Simulation summary

AlSb (F-43m) with Zn on 3.12% of the Al sites (5.4×10²⁰ cm⁻³), periodic array of neutral dopants, at the undoped r2SCAN+rVV10 lattice, site symmetry -43m | DFT-r2SCAN (remark: not checked against measurements) | mean radius R1 of the first coordination shell of Zn: 2.625 Å | deviation of the zinc position from the ideal site: 0.00 Å | mean undoped-host bond length at the substitution site: 2.667 Å
Zn-substituted Si (Fd-3m, dopant site fraction 3.12%, dopant density 1.5×10²¹ cm⁻³), periodic dopant array, charge state q = 0, cell fixed to the undoped r2SCAN lattice, local symmetry -43m | DFT-r2SCAN (remark: not checked against measurements) | mean radius R1 of the first coordination shell of Zn: 2.384 Å | deviation of the zinc position from the ideal site: 0.00 Å | mean undoped-host bond length at the substitution site: 2.357 Å